Computed values

Hg2PCl (space group P3m1) was studied in r²SCAN, where its mean density of states in a window of roughly ±0.2 eV centred on EF equals 0.138 states/eV per atom.
Within MACE-MPA-0 (machine-learned potential), ordered Ge0.5Si0.5O2 (space group I4_1md) (uniaxial strain ε = -1% along [110]) is found to have an atomic volume of 8.8 Å³/atom.
Sr3CaPtO6 (space group R-3c) was studied in MS2, where its harmonic mean of the directional hole effective masses equals 1.783 m_0.
ordered MoS1.5Se0.5 (space group P3m1) ((0001)-plane biaxial strain: -1.5%) was studied in LAK, where its harmonic mean of the directional hole effective masses equals 0.822 m_0.